When the reaction H2 → H* + H* (dissociative adsorption) on monolayer MoS2, with one top S in 16 missing (1.40 nm² cell) is calculated with r2SCAN+rVV10 (remark: a much lower form of the product may exist; a structure isn't fully relaxed), the newly formed H–S bond distance in the final state is 1.35 Å and the newly formed H–Mo bond distance in the final state is 1.86 Å.